First-principles data

crystal	theory	remark	result
Fd-3m CoCr2O4(100) on Fd-3m Ge(100)	r²SCAN+rVV10	-	ideal work of separation 1.38 J/m²; minimum interfacial distance 1.81 Å; interface dipole Δ 0.804 eV
Cmcm ZrSi2(010) on P21212 Pd7Se4(100)	r²SCAN+rVV10	-	ideal work of separation 3.31 J/m²; minimum interfacial distance 2.30 Å; Φ(ZrSi2) − Φ(Pd7Se4) -0.921 eV
ScAl3C3 (0001)/ZnFe2O4 (111) stack	r²SCAN+rVV10	-	ideal work of separation 3.34 J/m²; minimum interfacial distance 1.48 Å; interface dipole Δ -3.35 eV
K2PtCl4 (001)/KCl (100) stack	r²SCAN+rVV10	-	ideal work of separation 0.213 J/m²; minimum interfacial distance 3.03 Å; interface dipole Δ -1.18 eV
ZrRu (100)/TaC (100) stack, lattice match 2	r²SCAN+rVV10	-	ideal work of separation 5.25 J/m²; minimum interfacial distance 2.05 Å; Φ(ZrRu) − Φ(TaC) 0.437 eV
Mn2Au (110)/Al (100) stack, lattice match 4	r²SCAN+rVV10	-	ideal work of separation 2.64 J/m²; minimum interfacial distance 2.58 Å; Φ(Mn2Au) − Φ(Al) 0.337 eV
Cmc21 K2Se3(010) on Fm-3m BaSe(100)	r²SCAN+rVV10	-	ideal work of separation 0.394 J/m²; minimum interfacial distance 3.37 Å; interface dipole Δ -0.737 eV
YIr2 (111)/Mo2C (010) stack	r²SCAN+rVV10	-	ideal work of separation 4.13 J/m²; minimum interfacial distance 2.09 Å; Φ(YIr2) − Φ(Mo2C) -0.200 eV
SrSe (100)/Li3P (0001) stack	r²SCAN+rVV10	-	ideal work of separation 0.451 J/m²; minimum interfacial distance 2.56 Å; interface dipole Δ 0.171 eV
CuS (0001)/Cu (110) stack, lattice match 3	r²SCAN+rVV10	-	ideal work of separation 2.09 J/m²; minimum interfacial distance 2.18 Å
K2MgH4 (001)/monoclinic Al2O3 (100) stack	r²SCAN+rVV10	-	ideal work of separation 0.453 J/m²; minimum interfacial distance 1.87 Å; interface dipole Δ -2.53 eV
Pmn21 Cu2ZnSiS4(110) on P63mc AlN(10-10)	r²SCAN+rVV10	-	ideal work of separation 0.932 J/m²; minimum interfacial distance 1.88 Å; interface dipole Δ 0.0349 eV
SnSb2Te4 (0001)/MgTiO3 (0001) stack	r²SCAN+rVV10	-	ideal work of separation 0.370 J/m²; minimum interfacial distance 3.09 Å; interface dipole Δ -0.218 eV
Cu2CdSnTe4 (101)/GeSe (001) stack	r²SCAN+rVV10	-	ideal work of separation 0.431 J/m²; minimum interfacial distance 2.65 Å; interface dipole Δ 0.352 eV
Cu (111)/BaAu2O4 (110) stack	r²SCAN+rVV10	this method failed a lab check: work of separation	ideal work of separation 2.02 J/m²
C2/c Y2MoO6(010) on P21/c TaON(100)	r²SCAN+rVV10	-	ideal work of separation 2.49 J/m²; minimum interfacial distance 1.90 Å; interface dipole Δ -0.636 eV
TiO2 (110) [P42/mnm]/MoSe2 (0001) stack	r²SCAN+rVV10	-	ideal work of separation 0.315 J/m²; minimum interfacial distance 3.10 Å; interface dipole Δ 0.264 eV
cubic La2O3 (110)/TlCl (110) stack	r²SCAN+rVV10	-	ideal work of separation 0.772 J/m²; minimum interfacial distance 2.38 Å; interface dipole Δ -1.55 eV
GdTaO4 (001)/OsAs2 (010) stack	r²SCAN+rVV10	-	ideal work of separation 0.534 J/m²; minimum interfacial distance 2.20 Å; interface dipole Δ -0.465 eV
Im-3m Cr(110) on Pm-3m VTc(110)	r²SCAN+rVV10	-	ideal work of separation 6.05 J/m²; minimum interfacial distance 2.56 Å; Φ(Cr) − Φ(VTc) -0.193 eV
SrBiO3 (10-1)/As2Se3 (010) stack	r²SCAN+rVV10	-	ideal work of separation 0.540 J/m²; minimum interfacial distance 1.73 Å; interface dipole Δ -0.978 eV
NbRh3 (110)/Cu2GeSe3 (010) stack	r²SCAN+rVV10	this method failed a lab check: work of separation	ideal work of separation 3.45 J/m²
C2/c Nb2O5(111) on P2/c LuTaO4(010)	r²SCAN+rVV10	-	ideal work of separation 0.885 J/m²; minimum interfacial distance 2.11 Å; interface dipole Δ 0.209 eV
Cu (111)/Ti2AlN (0001) stack	r²SCAN+rVV10	-	ideal work of separation 4.31 J/m²; minimum interfacial distance 2.46 Å; Φ(Cu) − Φ(Ti2AlN) -0.0531 eV